{"formula": "hexagonal Sn3Ta2Zr3", "sg": "P63/mcm", "xc": "r2SCAN meta-GGA", "mean atomic volume [Å³/atom]": 21}
{"formula": "rhombohedral Zr4CaAs5", "sg": "R-3m", "xc": "r2SCAN meta-GGA", "mean atomic volume [Å³/atom]": 21}
{"formula": "K4NaLiP18", "sg": "P1", "xc": "r2SCAN meta-GGA", "mean atomic volume [Å³/atom]": 26}
{"formula": "Hf3Te2", "sg": "I4/mmm", "xc": "r2SCAN+rVV10", "mean atomic volume [Å³/atom]": 25}
{"formula": "monoclinic NbTi3Hf2N6", "sg": "C2/m", "xc": "r2SCAN meta-GGA", "mean atomic volume [Å³/atom]": 10}
{"formula": "triclinic Ni4Mg3O8", "sg": "P1", "xc": "r2SCAN+U", "mean atomic volume [Å³/atom]": 9}
{"formula": "orthorhombic RhSiTe", "sg": "Pbca", "xc": "HSEsol", "mean atomic volume [Å³/atom]": 18}
{"formula": "CuAlTe2", "sg": "Pmc21", "xc": "r2SCAN+rVV10", "mean atomic volume [Å³/atom]": 27}
{"formula": "orthorhombic In2ZnAs2I2", "sg": "Pmn21", "xc": "r2SCAN+rVV10", "mean atomic volume [Å³/atom]": 32}
{"formula": "orthorhombic IrRe7", "sg": "Pmma", "xc": "r2SCAN meta-GGA", "mean atomic volume [Å³/atom]": 15}
{"formula": "triclinic Ga6As4O15", "sg": "P-1", "xc": "r2SCAN meta-GGA", "mean atomic volume [Å³/atom]": 14}
{"formula": "orthorhombic GaCdAsS", "sg": "Pca21", "xc": "r2SCAN+rVV10", "mean atomic volume [Å³/atom]": 24}